Compound & Space group & System & Method & Remark & Result & observed \\
\hline
orthorhombic CrTiO$_{4}$ & Cmmm, no. 65 & (010) surface plane, 13.0 Å film & PBE & - & magnetic moment per atom 0.3 μ_B/atom & - \\
monoclinic Sn$_{3}$Cu$_{2}$Ag$_{10}$Sb & Pm, no. 6 & neutral vacant Ag site (site 7 of 10), 32-atom cell & r2SCAN & - & mean outward relaxation of the nearest neighbours around the defect -0.079 Å; maximum host-atom displacement Δr$_{max}$ 0.670 Å & - \\
AgCuAl2O4 & P-6m2 & (11-20) surface, 5.8 Å film & PBE & - & VBM depth below vacuum 4.8 eV & - \\
monoclinic Al$_{6}$GaAs$_{7}$ & Cm, no. 8 & neutral vacant As site (site 3 of 7), 42-atom cell & PBE & doubtful: the moment doesn't fit the electron count, so bands are partly filled on this k-mesh & total spin moment m$_{s}$ of the cell 0.758 μB; highest spin moment of any atom 0.062 μB & - \\
indium(I) iodide & - & (010) slab, about 12 Å thick & HSE06@PBE & - & calculated band gap E$_{g}$ 1.8 eV & - \\
magnesia & - & (001) surface plane, 12.6 Å film & LDA & - & calculated band gap E$_{g}$ 4.1 eV & bulk MgO (cubic, Fm-3m): band gap = 7.5 eV \\
rhombohedral AlGaNP & R3m, no. 160 & (11-20) surface plane, 7.1 Å film & PBE & - & mean nearest-neighbor separation 1.990 Å; vertical distance between the film's topmost and bottommost nuclei 6.348 Å; smallest interatomic separation 1.819 Å & - \\
tetragonal NiPd$_{2}$IrGe$_{2}$ & P-4m2, no. 115 & (001) surface plane, 12.7 Å film & PBEsol & - & surface energy per unit area 1.4 J/m2 & - \\
BeZn4Se5 & I-4m2 & (100) surface, 5.9 Å film & PBE & - & EA 3.8 eV & - \\
BeHg2Zn2Te5 & R3m & (11-20) surface, 8.8 Å film & PBE & - & mean nearest-neighbor separation 2.628 Å; vertical distance between the film's topmost and bottommost nuclei 7.785 Å; smallest interatomic separation 2.391 Å & - \\
trigonal titanium(IV) sulfide & P-3m1, no. 164 & free-standing 2D crystal, 4 layers & PBE+D3(BJ) & - & average DOS within approximately ±0.2 eV of the Fermi level 0.162 states/eV per atom & - \\
InN & F-43m & (110) surface, 7.1 Å film & PBE+D3(BJ) & - & calculated smallest valence-to-conduction band gap at the same k-point 0.683 eV & bulk InN (zincblende, F-43m): band gap = 0.61 eV (direct) \\
MgSnN2 & R3m & - & r2SCAN & - & mean atomic volume 14 Å³/atom & - \\
CsCl-type ruthenium aluminide & - & (110) surface plane, 4.2 Å film & PBE & - & workfunction 4.7 eV & - \\
orthorhombic silicon diphosphide & Pbam, no. 55 & free-standing 2D crystal, 3 layers & PET-OMat-S+D3(BJ) (machine-learned potential) & - & cleaving energy 0.4 J/m2 & - \\
LaYO2I2 & Imma & - & LDA & - & mean atomic volume 24 Å³/atom & - \\